Calculated properties

formula; system; theory; remark; bond length Pd-H [Å]; shortest bond length Pd-Pd [Å]; longest bond length Pd-Pd [Å]
bare Pd(111) surface; "surface Pd atom (bonded to H and 9 Pd; level with the adsorbate-free surface's top heavy atom; one of 3 alike) beside the adsorbed product of the step SiH4 → SiH3* + H*, surface concentration Γ = 0.95 nm⁻²"; r²SCAN+rVV10; the product may have lower forms; 1.80; 2.70; 2.82